Computed values

SCAN+rVV10 gives a S dopant on a P site (next to 1 Al and 3 Ga) in ordered Ga3.5Al0.5N3P [Cm, No. 8] (1 out of 4) (remark: doubtful: it includes the strain energy of another functional's geometry) a substitution energy of -0.11 eV.